As2Se3 (space group P-3m1), sheet, 3 layers by PBEsol+D3(BJ) (remark: doubtful: the k-points may have missed a band edge, or a crossing of bands) -> ionization potential (IP) 5.03 eV
In5NAs3Sb (space group R3m), (11-20) surface plane, 4.2 Å film by HSE06 hybrid DFT -> ionization potential (IP) 5.63 eV
SrAuAs (space group P6_3/mmc), (11-20) surface plane, 4.5 Å film by HISS -> ionization potential (IP) 4.19 eV
U3O8 (space group Cmmm), (100) surface plane, 10.4 Å film by HSE06 hybrid DFT -> ionization potential (IP) 6.62 eV
Cu2HgSiS3Se (space group Cm), (010) surface plane, 11.6 Å film by DFT (PBEsol) -> ionization potential (IP) 5.59 eV
Hf2Zr3S7Se3, vanadium substitutional on hafnium (next to 2 S and 4 Se) in a sheet, 1 in 4 by HSE12s -> ionization potential (IP) 6.67 eV
KNaTl2O2 (space group Cm), (010) surface, 5.3 Å film by r2SCAN meta-GGA -> ionization potential (IP) 3.46 eV
HfGeN2O (space group Cc), (010) surface plane, 9.3 Å film by DFT-LDA (remark: doubtful: the cells may differ in a second way, such as a distortion that only some of them made, so their differences needn't come from the stated change) -> ionization potential (IP) 4.62 eV
Ba4SiCl4 (space group C2/m), (110) surface plane, 13.2 Å film by DFT (PBEsol) -> ionization potential (IP) 2.78 eV
foordite (SnNb2O6), (001) surface plane, 5.6 Å film by optPBE-vdW (remark: doubtful: the cells may differ in a second way, such as a distortion that only some of them made, so their differences needn't come from the stated change) -> ionization potential (IP) 7.20 eV
Al2PSb (space group R3m), (11-20) surface, 10.3 Å film by r2SCAN meta-GGA -> ionization potential (IP) 5.20 eV
TlInF3 (space group I4/mmm), (100) surface plane, 4.3 Å film by HSE06 hybrid DFT -> ionization potential (IP) 6.98 eV
InBN2 (space group I-42d), (110) surface plane, 6.3 Å film by DFT-LDA -> ionization potential (IP) 5.19 eV
Na6AsBi (space group P-6m2), (11-20) surface plane, 5.2 Å film by r2SCAN meta-GGA -> ionization potential (IP) 2.88 eV
InAsO4 (space group I41/amd), (100) surface, 10.3 Å film by r2SCAN meta-GGA -> ionization potential (IP) 8.18 eV
MgZn2Te3 (space group I-4m2), (100) surface plane, 6.5 Å film by WC -> ionization potential (IP) 5.35 eV
InCl3, Ti substituting for In in a sheet, 1 in 8 by HSE06 hybrid DFT -> ionization potential (IP) 7.20 eV
Ag2GeTe3 (space group Cmc2_1), (110) surface plane, 19.8 Å film by DFT (PBEsol) -> ionization potential (IP) 4.82 eV
SiSn (space group P4_322), (001) surface plane, 8.9 Å film, hydrogen-capped by MS-B86bl -> ionization potential (IP) 4.98 eV
TiBr2 (space group C2/m), sheet, 2 layers by rev-vdW-DF2 -> ionization potential (IP) 4.54 eV
CsO3Cl (space group R3m), (11-20) surface, 9.5 Å film by DFT (PBEsol) -> ionization potential (IP) 6.41 eV
BeHgS2 (space group Pmn2_1), (100) surface plane, 3.7 Å film by DFT (PBEsol) -> ionization potential (IP) 6.34 eV
Y2Te3 (space group Fddd), (001) surface plane, 12.9 Å film by DFT-LDA -> ionization potential (IP) 5.24 eV
pucherite (BiVO4), (010) surface plane, 11.9 Å film by rMS-RPBEl -> ionization potential (IP) 7.38 eV
BaN6 (space group P2_1/m), (010) surface plane, 4.3 Å film by MS1 -> ionization potential (IP) 5.75 eV
SbGaTe3 (space group P2_1/m), sheet, 2 layers by r2SCAN+D3(BJ) -> ionization potential (IP) 4.84 eV
In4AlP2Sb3 (space group C2), (100) surface plane, 4.9 Å film by HSE06 hybrid DFT (remark: doubtful: the run may have ended in a false, metastable or unconverged electronic or spin state) -> ionization potential (IP) 4.67 eV
RbHS (space group Cmcm), (100) surface plane, 7.3 Å film by HSE06 hybrid DFT -> ionization potential (IP) 4.92 eV
BaGdO3 (space group R-3c), (10-10) surface plane, 5.3 Å film by HSE12s (remark: doubtful: this k-mesh is coarse for a metal) -> ionization potential (IP) 5.34 eV
TiSnS4 (space group P21/c), (001) surface, 9.1 Å film by HSE06 hybrid DFT -> ionization potential (IP) 5.81 eV
low-temperature CrI3, sheet, 2 layers by HSE06+D3(BJ) -> ionization potential (IP) 6.39 eV
Sr3SSe2 (space group Immm), (010) surface, 9.2 Å film by DFT (PBEsol) -> ionization potential (IP) 4.48 eV